- ScF3(100) at its fivefold site, ligand transfer F* + HCl → Cl* + HF, which hands Cl to a top Sc atom (originally bonded to 5 F), 1.62 nm² cell: r²SCAN+rVV10 (remark: the saddle covers only a later part of the step; the saddle may be that of another motion) chlorine-scandium distance in the transition-state geometry, for the bond that forms 2.53 Å, hydrogen-fluorine distance in the transition-state geometry, for the bond that forms 0.93 Å, H-Cl separation at the saddle point (bond broken in the reaction) 3.40 Å, F-Sc separation at the saddle point (bond broken in the reaction) 2.37 Å, minimum possible magnitude of the TS imaginary frequency 220 cm-1